crystal, space group, case, theory, remark, work function [eV]
NbPt3Al2, P4/mmm, "(101) surface, 13.7 Å film", PBEsol, -, 4.69
RhMn4Ta5, "P4/mmm, tetragonal", "(101)-oriented surface, 11.8 Å film", r²SCAN, -, 4.02
GaIn2Sc2N5, "C2/m, monoclinic", "(100)-oriented surface, 4.6 Å film", BLYP, -, 4.26
In3La4, "R-3, rhombohedral", "(11-20)-oriented surface, 14.6 Å film", r²SCAN+SOC, -, 2.67
ZnRh2Ir, "I-4m2, tetragonal", "(100)-oriented surface, 3.8 Å film", TM, -, 4.90
ScInAlN3, C2/c, "(010) surface, 9.3 Å film", PBEsol, doubtful, 4.82
VW2Ta2C5, "I4/mmm, tetragonal", "(110)-oriented surface, 4.4 Å film", HSE06, -, 3.60
FeHf4, "I4/m, tetragonal", "(100)-oriented surface, 7.7 Å film", PBEsol, -, 3.57
V3C, Pmmn, "(100) surface, 10.4 Å film", LDA, -, 4.88
Pt3Co, -, "film, in (111) orientation,, about 11 Å thick, with Ti for the outermost Co", HSE06, -, 5.29
TiWO4, "I41md, tetragonal", "(110)-oriented surface, 7.1 Å film", PBEsol, -, 4.78
beta-SnLi, -, "(001)-oriented surface, 4.3 Å film", r²SCAN, -, 4.02
AlPd3Sc2, "P-3m1, trigonal", "(10-10)-oriented surface, 11.7 Å film", PBEsol, -, 3.88
Nb3Ti3Ge2Si, "P-62m, hexagonal", "(10-10)-oriented surface, 5.9 Å film", PBEsol, -, 4.01
TaZr3Se8, "R-3m, rhombohedral", "ultrathin sheet, 2 layers", r²SCAN+D3(BJ), -, 5.09
ordered Ta0.375Nb0.625, "P4/mmm, tetragonal", "(110)-oriented surface, 11.6 Å film", HSE06, -, 4.72
SnZnAu2Sr, "I-4m2, tetragonal", "(100)-oriented surface, 6.6 Å film", r²SCAN, -, 3.83
HfZrMoIr, F-43m, "(110) surface, 9.2 Å film", HSEsol+SOC, -, 4.34
CaAu2Al, R-3m, "(11-20) surface, 8.9 Å film", SG4, -, 3.89
MoV, "P4/nmm, tetragonal", "(100)-oriented surface, 12.2 Å film", LDA, -, 4.34
NiSnSb, R-3m, "(0001) surface, 14.1 Å film", LDA, -, 4.71
Ru3Ta2La, "P4/mmm, tetragonal", "(110)-oriented surface, 8.9 Å film", PBEsol, -, 3.77
Zn3Au3Ca, "P63/m, hexagonal", "(0001)-oriented surface, 8.4 Å film", PBEsol, -, 3.74
WReS4, -, "I substituting for S (site 3 of 4) in a sheet, 1 in 24", r²SCAN+SOC, "doubtful: a missing or small moment may come from starting with too little spin, or none", 5.63